Calculations on CsScS2 in C2/c, No. 15 with PBEsol yield a static dielectric constant of 7.9.

With PBEsol, we obtain for K2CdSnS4 in I-42m (+0.5% biaxial strain in the (110) plane) a static dielectric constant of 9.3.

With r2SCAN, we obtain for Ca4BiSe2I in I4/mmm, No. 139 a static dielectric constant of 16.5.

With r2SCAN, we obtain for Zn6SeTe5 in R3, No. 146 a static dielectric constant of 10.2.

Calculations on ordered NaBeAs0.25P0.75 in I4mm, No. 107 with r2SCAN+D3(BJ)-ATM yield a static dielectric constant of 11.8.

Calculations on SrSiF6 (strontium fluorosilicate) in Fm-3m, No. 225 with PBEsol yield a static dielectric constant of 4.2.

Calculations on MgSe in P42/mnm (+1.6% biaxial strain in the (100) plane) with PBEsol+D4 yield a static dielectric constant of 7.4.

With r2SCAN, we obtain for ordered GeAl0.5Ga1.5O4 in P1, No. 1 a static dielectric constant of 8.6.

With r2SCAN, we obtain for scheelite-type ScVO4 in I41/a (-1.5% biaxial strain in the (001) plane) a static dielectric constant of 20.3.

Calculations on ordered Cs0.6Li0.4I in Imm2, No. 44 with PBEsol yield a static dielectric constant of 7.8.

Calculations on InGeO3 in P-31m, No. 162 with r2SCAN+D3(BJ)-ATM yield a static dielectric constant of 8.7.

Calculations on Au2CaSiS4 in Pmn21, No. 31 with r2SCAN yield a static dielectric constant of 10.1.

With r2SCAN, we obtain for LaScO3 (lanthanum scandate) in P-6m2, No. 187 a static dielectric constant of 16.4. In the lab, LaScO3 (Pnma) shows a static permittivity of 30 (298 K).

With PBEsol, we obtain for ordered CsBa0.25Sr0.75Bi in I-42m, No. 121 (remark: doubtful) a static dielectric constant of 13.7.

Calculations on KMgAsCl6 in P312 with r2SCAN yield a static dielectric constant of 11.4.

Calculations on ordered Mg0.4Zn0.4Cd0.2O in Cm, No. 8 with r2SCAN yield a static dielectric constant of 7.9.